Q: What does HSE06 on r2SCAN geometries give for a Ga atom (neighbours O at 1.87, 1.91 and 1.92 Å; nearest metal Zn at 2.99 Å; 1.64 Å from the defect) with the most spin in its sphere at an O vacancy (charge +1; the missing O was bonded to 2 Ga and 1 Zn; nearest metals Ga at 1.6 Å, Zn at 2.6 Å, Ga at 2.7 Å, Ga at 2.9 Å and Ga at 3.1 Å) in amorphous phase of In-Ga-Zn-O with 1:2:1 cation stoichiometry (remark: a learned potential made the glass; this form is never the stable one in HSE06)?
A: The s-like net spin within the atom's PAW radius is 0.166 electrons, the l = 1 projected spin population in the atom's PAW augmentation sphere is 0.117 electrons and the net spin of d character in the atom's projector augmented-wave sphere is 0.009 electrons.